{"formula": "Au₃Ag₂In₃", "sg": "C2/m, monoclinic", "xc": "HISS", "density of states within about 0.4 eV of the Fermi energy [states/eV per atom]": 0.252}
{"formula": "BaAu₂ZnIn", "sg": "I-4m2, tetragonal", "case": "(100) facet, 6.7 Å film", "xc": "PBEsol", "E_vac − EF [eV]": 3.5}